DFT results

When intermetallic TiPd2Be [Fm-3m, #225] is calculated with r²SCAN, the ΔEf is -0.50 eV/atom.
When Ni2GeO4 [Imma, #74] is calculated with r²SCAN+U, the ΔEf is -1.57 eV/atom.
We ran r²SCAN on Sc7Hf12ZrMo4N24 [C2, #5] and found that its ΔEf is -1.82 eV/atom.
When (N2)(N2O4) [P4_2/mnm, #136] is calculated with r²SCAN+rVV10, the ΔEf is -0.17 eV/atom.
We ran r²SCAN on Hf4Zr3SbO16 [P1, #1] and found that its ΔEf is -3.43 eV/atom.
When Ga4Zr3O12 [C2/m] is calculated with HSE, the ΔEf is -2.69 eV/atom.
When GaAl2RhO6 [R3] is calculated with HSE, the ΔEf is -2.26 eV/atom.
We ran r²SCAN+rVV10 on Sc2Zr2C3Cl2 [P-3m1] and found that its ΔEf is -1.49 eV/atom.
We ran r²SCAN on LiMgIn37CrN40 [Pm, #6] and found that its ΔEf is -0.11 eV/atom.
When molybdenum arsenide (Mo25As19) [Cm, #8] is calculated with r²SCAN, the ΔEf is -0.25 eV/atom.
When lithium bismuth telluride (LiBi2Te4) [R-3m, #166] is calculated with r²SCAN+rVV10, the ΔEf is -0.38 eV/atom.
We ran r²SCAN+rVV10 on lithium cadmium chloride (Li2CdCl4) [Fd-3m, #227] and found that its ΔEf is -1.79 eV/atom.
When manganese arsenide (Mn7As8) [Fm-3m, #225] is calculated with r²SCAN, the ΔEf is -0.33 eV/atom.
When Mg3In2Si3O12 [P2_1/c, #14] is calculated with r²SCAN, the ΔEf is -2.75 eV/atom.
When τ-boride Ni21B6Sb2 is calculated with r²SCAN, the ΔEf is -0.24 eV/atom.
When MgTaAl2 [P4/mmm] is calculated with r²SCAN, the ΔEf is -0.11 eV/atom.
We ran r²SCAN on KCa2W2ReO12 [C2/c] and found that its ΔEf is -2.58 eV/atom.
We ran r²SCAN+D4 on aluminum tantalum selenide (AlTa52Se27) [I4, #79] and found that its ΔEf is -0.48 eV/atom.
When CuGaSiTe4 [I-4] is calculated with HSE, the ΔEf is -0.28 eV/atom.
When cesium lithium manganese arsenide (CsLiMnAs2) [I-4m2, #119] is calculated with r²SCAN, the ΔEf is -0.57 eV/atom.
We ran r²SCAN on ScWN3 [C2/c] and found that its ΔEf is -1.14 eV/atom.
When Ru2In3 [I4/mmm] is calculated with r²SCAN+rVV10, the ΔEf is -0.01 eV/atom.
When Y3AlSi5ON10 [P2, #3] is calculated with r²SCAN0, the ΔEf is -1.69 eV/atom.
We ran r²SCAN on potassium lithium niobium oxide (KLi3Nb4O8) [P-3m1, #164] and found that its ΔEf is -2.53 eV/atom.